Computed values

* CaZnGeSe4 in I-4: PET-MAD-S 1.6 (machine-learned potential) volume per atom 27.9 Å3/atom
* AsGa3N2 in No. 44: PET-OMat-S (machine-learned potential) volume per atom 15.0 Å3/atom